Computed values

With r2SCAN, we obtain for Fe₂Co₃Ge (No. 65) a largest atomic moment of 3.12 μB, a magnetisation of 1.81 T, a size of the spin polarisation at Fermi level of 28 % and a lead of parallel spins over the best other order of 168 meV per magnetic atom.